Calculated properties

When tetragonal WTcO6 in P4/mmm, tetragonal is calculated with PBEsol, the electronic density of states near the Fermi level (within about 0.2 eV) is 0.189 states/eV per atom.
When monoclinic TaTiS2Se2 in C2/m, monoclinic (-1.5% biaxial strain in the (100) plane) is calculated with LDA, the electronic density of states near the Fermi level (within about 0.2 eV) is 0.419 states/eV per atom.
When monoclinic VNbMo2 in P2/m, monoclinic (on the lattice of TaNbMo2) is calculated with revPBE, the electronic density of states near the Fermi level (within about 0.2 eV) is 0.892 states/eV per atom and the average Fermi velocity is 4.455 10⁵ m/s.
We ran PBE on rhombohedral ordered Si0.5Ge0.25Sn0.25 in R3m, rhombohedral (-0.5% uniaxial strain along [11-20]) and found that its electronic density of states near the Fermi level (within about 0.2 eV) is 0.061 states/eV per atom, its E(ε) − E(0) is 0.215 meV atom⁻¹ and its uniaxial normal stress (compression negative) is -0.485 GPa.
When TaCuBr2F in Pmmm is calculated with PBEsol (remark: doubtful: a missing or small moment may come from starting with too little spin, or none), the electronic density of states near the Fermi level (within about 0.2 eV) is 0.545 states/eV per atom.
When tetragonal WMoAgAl5 in P4/mmm, tetragonal (+3.6% biaxial strain in the (100) plane) is calculated with LDA, the electronic density of states near the Fermi level (within about 0.2 eV) is 0.239 states/eV per atom, the E(ε) − E(0) is 24.90 meV atom⁻¹ and the average in-plane stress (σxx + σyy)/2 (tensile > 0) is 6.909 GPa.
We ran r2SCAN on cubic MoRe in Pm-3m, cubic and found that its electronic density of states near the Fermi level (within about 0.2 eV) is 0.908 states/eV per atom and its average Fermi velocity is 6.380 10⁵ m/s.
We ran PBEsol on orthorhombic TiMoN in Cmmm, orthorhombic and found that its electronic density of states near the Fermi level (within about 0.2 eV) is 0.774 states/eV per atom.
We ran PBE on orthorhombic ZrTa3Si4 in Pmm2, orthorhombic and found that its electronic density of states near the Fermi level (within about 0.2 eV) is 0.469 states/eV per atom.
We ran PBEsol on orthorhombic ordered PdGe0.5Si0.5 in Pmc21, orthorhombic (+2% uniaxial strain along [001]) and found that its electronic density of states near the Fermi level (within about 0.2 eV) is 0.253 states/eV per atom, its E(ε) − E(0) is 2.127 meV atom⁻¹ and its uniaxial normal stress (compression negative) is 1.742 GPa.
We ran r2SCAN on tetragonal Sn2TiTaO6 in P4/mmm, tetragonal and found that its electronic density of states near the Fermi level (within about 0.2 eV) is 0.327 states/eV per atom.
When hexagonal MoP in P63/mmc, hexagonal is calculated with revTPSS, the electronic density of states near the Fermi level (within about 0.2 eV) is 0.412 states/eV per atom and the average Fermi velocity is 6.224 10⁵ m/s.
We ran PBEsol on orthorhombic Pd3Sn in Pmmn, orthorhombic and found that its electronic density of states near the Fermi level (within about 0.2 eV) is 0.378 states/eV per atom.
We ran r2SCAN+rVV10 on tetragonal ZrNbO4 in P-4m2, tetragonal and found that its electronic density of states near the Fermi level (within about 0.2 eV) is 0.641 states/eV per atom.
We ran PBE on tetragonal Bi4Sn in I4/mmm, tetragonal (remark: doubtful: the k-mesh, or the interpolation on it, may be too coarse) and found that its electronic density of states near the Fermi level (within about 0.2 eV) is 0.615 states/eV per atom.
We ran AM05 on cubic Ta5W3 in Im-3m, cubic and found that its electronic density of states near the Fermi level (within about 0.2 eV) is 0.935 states/eV per atom.
We ran PBE on Li2NiAlO4 in C2/m and found that its electronic density of states near the Fermi level (within about 0.2 eV) is 0.247 states/eV per atom, its DOS spin polarization near EF is 99.99 % and its maximum local spin moment is 0.774 μ_B.
When trigonal RuCoNiSi6 in P3m1, trigonal is calculated with vdW-DF-cx, the electronic density of states near the Fermi level (within about 0.2 eV) is 0.369 states/eV per atom.
We ran rev-vdW-DF2 on trigonal SnPt2Se6 in P-3m1, trigonal (+3% biaxial strain in the (0001) plane, other dimensions held) and found that its electronic density of states near the Fermi level (within about 0.2 eV) is 0.185 states/eV per atom, its E(ε) − E(0) is 21.76 meV atom⁻¹ and its average in-plane stress (σxx + σyy)/2 (tensile > 0) is 5.016 GPa.
When monoclinic ordered Ge0.2Si0.8C in Cm, monoclinic (+1.5% biaxial strain in the (100) plane) is calculated with r2SCAN, the electronic density of states near the Fermi level (within about 0.2 eV) is 0.082 states/eV per atom, the E(ε) − E(0) is 4.640 meV atom⁻¹ and the average in-plane stress (σxx + σyy)/2 (tensile > 0) is 4.683 GPa.
We ran LDA on TlAl2 in P-3m1 and found that its electronic density of states near the Fermi level (within about 0.2 eV) is 0.448 states/eV per atom and its average Fermi velocity is 11.41 10⁵ m/s.
We ran PBE+D3 on trigonal In2NAs in P3m1, trigonal (+0.5% biaxial strain in the (0001) plane) and found that its electronic density of states near the Fermi level (within about 0.2 eV) is 0.202 states/eV per atom, its E(ε) − E(0) is 0.453 meV atom⁻¹ and its average in-plane stress (σxx + σyy)/2 (tensile > 0) is 0.595 GPa.
When orthorhombic Mo2RhPt in Pmm2, orthorhombic (+1.6% biaxial strain in the (100) plane) is calculated with PBEsol, the electronic density of states near the Fermi level (within about 0.2 eV) is 0.919 states/eV per atom, the E(ε) − E(0) is 9.060 meV atom⁻¹ and the average in-plane stress (σxx + σyy)/2 (tensile > 0) is 6.066 GPa.
When trigonal HfCoNiSi6 in P3m1, trigonal (at 2.5 GPa) is calculated with RPBE, the electronic density of states near the Fermi level (within about 0.2 eV) is 0.212 states/eV per atom.